Task: estimate the GGA-PBE result for NiZr₃Si₄ (No. 6) (in the Zr₃TiSi₄ lattice).
Answer: near-Fermi-level density of states (DOS, window half-width ≈ 0.2 eV) 0.562 states/eV per atom

Task: estimate the GGA-PBE result for a 2D form of TiWZr₂Se₈ (remark: doubtful: the average over energy may be far from the value at the Fermi level itself, and can even change the other way).
Answer: near-Fermi-level density of states (DOS, window half-width ≈ 0.2 eV) 0.519 states/eV per atom